Computed values

Calculations on the point defect F_i in wurtzite gallium nitride in P63mc (charge 0, spin 1/2, about Cs symmetry, nucleus: N with 3 Ga at 1.88 to 1.95 Å and 1 F at 2.14 Å, with the most spin) with DD-PBE0 on HSE06 geometries (remark: this charge is never the stable one) yield an isotropic part of the nitrogen-14 hyperfine tensor of 29.5 MHz, a ¹⁴N dipolar HFCC A_dip (A∥ = A_iso + 2A_dip) of 38.4 MHz, an e²Qq/h (¹⁴N) of 3.90 MHz and a net spin within the atom's Voronoi cell of 0.785 electrons.
Calculations on a nearest-neighbor V_N–O_N pair in beta-silicon nitride (charge -1, spin 1/2, on the N site with 3 Si at a mean 1.73 Å and the N site with 3 Si at a mean 1.74 Å, about Cs symmetry, nucleus: N with 3 Si at 1.72 to 1.90 Å, 1.9 Å from the atom with the most spin, mean of 2 alike) with PBEsol on HSE06 geometries yield an isotropic part of the nitrogen-14 hyperfine tensor of 2.94 MHz, a ¹⁴N dipolar HFCC A_dip (A∥ = A_iso + 2A_dip) of 1.80 MHz, an e²Qq/h (¹⁴N) of -2.12 MHz and a net spin within the atom's Voronoi cell of 0.044 electrons.
Calculations on C on N's site next to a vacancy of N in wurtzite AlN in P63mc (charge +3, spin 1/2, about Cs symmetry, nucleus: N with 4 Al at 1.80 to 1.92 Å, 3.1 Å from the atom with the most spin, mean of 2 alike) with r²SCAN on HSE06 geometries (remark: in a test radical the isotropic part was over 25% off the all-electron value) yield an isotropic part of the nitrogen-14 hyperfine tensor of 0.49 MHz and a ¹⁴N dipolar HFCC A_dip (A∥ = A_iso + 2A_dip) of 1.00 MHz.